r2SCAN, harmonic run on Ba2Sc8Ni7Sb8S2 (P-4m2) finished: frequency of the lowest-lying optic mode at the Brillouin-zone centre (r²SCAN, imaginary taken as negative) = 27 cm-1, highest zone-centre mode frequency from r²SCAN, neglecting LO–TO splitting = 264 cm-1, lowest wavenumber of the cell-doubling phonons calculated with r2SCAN (negative if imaginary) = 11 cm-1, softest unstable phonon frequency calculated with the r2SCAN functional (negative, or 0 if there is none) = 0 cm-1, highest r2SCAN phonon frequency = 267 cm-1, centre of gravity of the r²SCAN vibrational density of states = 171 cm-1
r2SCAN run on Ni2 P1 Si1 Sr2 (Cmc21, No. 36) finished: bulk modulus B0 = 74 GPa
r2SCAN run on calcium nitride (C2/m, No. 12) finished: shear modulus G = 33 GPa, Young's modulus = 85 GPa
r2SCAN run on (10-10) C4 Nb1 Ti2 W1 surface (P63/mmc, No. 194) finished: surface energy σ = 2.3 J/m²
HSE06 run on BaHf3V8O24 (P-1) finished: calculated VBM–CBM gap = 2.3 eV
r2SCAN run on Ge2 Hf1 Ru4 Ti1 (R-3m, No. 166) finished: bulk modulus B0 = 239 GPa
r2SCAN run on N24 Si17 Ti1 (Pm, No. 6) finished: bulk modulus B0 = 247 GPa
r2SCAN+U+rVV10 run on W3Mo2O15 (Pnma) finished: calculated VBM–CBM gap = 2.0 eV
r2SCAN run on InHf4S8 (R-3m) finished: total magnetic moment per atom = 0.0 μ_B/atom
HSE06 run on As1 O3 Sb1 (P21/c, No. 14) finished: calculated minimum direct band gap = 4.65 eV
r2SCAN run on B1 C7 Na1 (Pmm2, No. 25) finished: bulk modulus B0 = 117 GPa
HSE06 run on stannite Ag2CdGeSe4 (I-42m, No. 121) finished: calculated minimum direct band gap = 0.88 eV, calculated Eg^SOC = 0.78 eV